Simulation summary

Within rVV10, NiPS4 (C2/m) is found to have a density of states within about 0.4 eV of the Fermi energy of 0.388 states/eV per atom, a spin polarization P close to the Fermi level of 38.51 % and a largest single-site spin moment (m_max) of 0.579 μB.
Al4As2PSb (Pm) (biaxially strained by -2.25% in the (010) plane) was studied in GFN1-xTB (tight binding) (remark: without LO-TO splitting), where its highest optical phonon frequency at Γ equals 443 cm⁻¹.
Within LDA, CdGa5 (P-6m2) is found to have a density of states within about 0.2 eV of the Fermi energy of 0.351 states/eV per atom.
wurtzite aluminum arsenide was studied in HSE06, where its calculated minimum direct band gap equals 2.428 eV. As measured, AlAs (F-43m) has a smallest direct gap of 3.1 eV.
Within r2SCAN, Ga2LaNi (Cmmm) (pressure: 12 GPa) is found to have a longest La–X distance (X = first-shell neighbor) of 3.245 Å and a ΔV/V of -10.07 %.
Within PBEsol, HfN3WZr (P3m1) is found to have a density of states within about 0.2 eV of the Fermi energy of 0.415 states/eV per atom.
Pb3Si (R3m) was studied in optB86b-vdW, where its enthalpy of formation equals 0.45 eV atom⁻¹.
HgMgS4Zn2 (P3m1) was studied in PBE, where its calculated energy band gap equals 0.96 eV.
chloromagnesite (magnesium dichloride) was studied in optB88-vdW, where its single-crystal elastic constant C33 equals 28.02 GPa, its single-crystal elastic constant C44 equals 5.55 GPa and its isotropic Poisson ratio (VRH) equals 0.272.
Co9IrRh2 (P-62m) ((0001) in-plane biaxial strain of +2.25%, no out-of-plane cell relaxation) was studied in PBE, where its spin polarization P close to the Fermi level equals -39.68 %, its largest single-site spin moment (m_max) equals 1.809 μB, its strain energy per atom equals 18.37 meV per atom and its average in-plane stress (tensile positive) equals 10.71 GPa.
Within r2SCAN, Ag2AlGaS4 (Ama2) (remark: doubtful: it includes the strain energy of another functional's geometry) is found to have an energy per atom referenced to the I-4 atomic arrangement of 104.0 meV per atom.
Bi2Pb2Te5 (P-3m1) was studied in rVV10, where its lowest zone-centre optic mode frequency (negative when imaginary) equals 23.84 cm⁻¹.